Simulation summary

| Formula | System | Theory | Nearest-neighbor distance from the molecule's S to surface W [Å] | Bader charge of the adsorbate [e] |
|---|---|---|---|---|
| clean W(110) | ethanethiol adsorbed, supercell area of 1.13 nm² | r2SCAN+rVV10 | 2.42 | -0.20 |